First-principles data

* cubic SrTiO3 (No. 221), lead substituting for titanium (PbTi): DFT-r2SCAN (remark: this charge state isn't settled) d_min(Pb–O), q = +1 2.08 Å, off-center displacement of Pb (charge state +1) 0.01 Å